[PBEsol+DMFT at 600 K with a fixed double counting] Cu3Ni3Mn4Si2 (space group No. 187), double counting: fixed, kelvin: 600: magnetic-ion PDOS normalized to the total DOS at the poorer DMFT gap edge (0 when the gap is absent or determined by a wide band) = 0.0 %
[PBEsol+DMFT at 600 K with a fixed double counting] RaMo3Sb3 (space group P63/m), double counting: fixed, kelvin: 600: magnetic-ion PDOS normalized to the total DOS at the poorer DMFT gap edge (0 when the gap is absent or determined by a wide band) = 0.0 %
[PBEsol+DMFT at 600 K with a fixed double counting] Co5Ta3B2 (space group No. 127), double counting: fixed, kelvin: 600: magnetic-ion PDOS normalized to the total DOS at the poorer DMFT gap edge (0 when the gap is absent or determined by a wide band) = 0.0 %
[PBEsol+DMFT at 600 K] MnPbBaO4 (space group No. 107), double counting: following, kelvin: 600: magnetic-ion PDOS normalized to the total DOS at the poorer DMFT gap edge (0 when the gap is absent or determined by a wide band) = 21 %